compound; space group; theory; result
CsTlTiCl6; P312; r2SCAN+rVV10; "quadrupole coupling size (Cl) 16.2 MHz; highest NQR line (Cl) 8.30 MHz"
Ca2Ni2Au; Immm; DFT (r2SCAN); "quadrupole coupling size (Ni) 8.21 MHz; highest NQR line (Ni) 4.14 MHz"